LAK on r2SCAN geometries predicts that an O atom (bonded to 3 Ga and 1 Zn; to 3 Ga without the defect; 2.80 Å from the defect) at an O vacancy holding one H (charge -1; as H on metal; the missing O was bonded to 3 Ga; nearest metals Ga at 1.6 Å, Ga at 1.7 Å, Ga at 2.1 Å, Ga at 3.2 Å and Ga at 3.6 Å) in amorphous Ga-Zn oxide (Ga:Zn = 5:1) (remark: such values missed their lab check; a learned potential made the glass; metals trap two of the electrons) has a quadrupole coupling C_Q of ¹⁷O of -3.21 MHz.
LAK on r2SCAN geometries gives an O atom (bonded to 4 Zn; 2.84 Å from the defect) at an O vacancy holding one H (charge +1; as H on metal; the missing O was bonded to 3 In and 1 Zn; nearest metals In at 2.0 Å, Zn at 2.2 Å, In at 2.2 Å, In at 2.7 Å and Zn at 3.3 Å) in amorphous In-Zn-O with In:Zn = 2:1 (remark: such values missed their lab check; a learned potential made the glass) a quadrupole coupling C_Q of ¹⁷O of 2.30 MHz.
HSE06 on r2SCAN geometries predicts that an O atom (bonded to 1 Ga and 2 Zn; 3.40 Å from the defect) (the higher in coupling of 2 such) at an O vacancy holding one H (charge -1; as H on metal; the missing O was bonded to 1 Ga and 3 Zn; nearest metals Zn at 1.7 Å, Ga at 1.7 Å, Zn at 1.8 Å, Zn at 2.1 Å and Zn at 3.7 Å) in amorphous Ga-Zn-O with Ga:Zn = 1:1 (remark: such values missed their lab check; a learned potential made the glass; it may ionize in a larger cell; metals trap two of the electrons) has a quadrupole coupling C_Q of ¹⁷O of 5.21 MHz.
r2SCAN with semicore states predicts that an O atom (bonded to 3 In at 2.06 to 2.14 Å) in a-InGaZnO (In:Ga:Zn = 3:2:1) (defect-free, quenched sample 5) (remark: such values missed their lab check; a learned potential made the glass; the sign means little, as η is near 1) has a quadrupole coupling C_Q of ¹⁷O of -3.65 MHz.
r2SCAN with semicore states predicts that an O atom (bonded to 2 In and 2 Ga at 1.83 to 2.59 Å) in a-InGaZnO (In:Ga:Zn = 1:2:1) (defect-free, quenched sample 5) (remark: such values missed their lab check; a learned potential made the glass) has a quadrupole coupling C_Q of ¹⁷O of 3.30 MHz.
LAK on r2SCAN geometries gives an O atom (bonded to 1 In and 2 Ga; 3.29 Å from the defect) at an O vacancy (charge +2; the missing O was bonded to 2 In and 2 Ga; nearest metals Ga at 2.4 Å, In at 2.5 Å, Ga at 2.6 Å, In at 2.9 Å and In at 3.6 Å) in a-InGaZnO (In:Ga:Zn = 2:3:1) (remark: such values missed their lab check; a learned potential made the glass) a quadrupole coupling C_Q of ¹⁷O of 6.23 MHz.
HSE06 on r2SCAN geometries gives an O atom (bonded to 3 In and 1 Ga; 3.10 Å from the defect) at interstitial H (charge +1; as a hydroxyl; nearest metals Ga at 2.3 Å, In at 2.4 Å, Ga at 2.5 Å, In at 2.7 Å and Ga at 2.8 Å) in amorphous In-Ga-O with In:Ga = 1:5 (remark: such values missed their lab check; a learned potential made the glass) a quadrupole coupling C_Q of ¹⁷O of -2.25 MHz.
LAK on r2SCAN geometries predicts that an O atom (bonded to 3 Ga; 2.96 Å from the defect) at an O vacancy (charge 0; the missing O was bonded to 3 Ga; nearest metals Ga at 1.4 Å, Ga at 1.7 Å, Ga at 2.4 Å, Ga at 3.5 Å and In at 3.6 Å) in a-InGaZnO (In:Ga:Zn = 1:4:1) (remark: such values missed their lab check; a learned potential made the glass) has a quadrupole coupling C_Q of ¹⁷O of 4.57 MHz.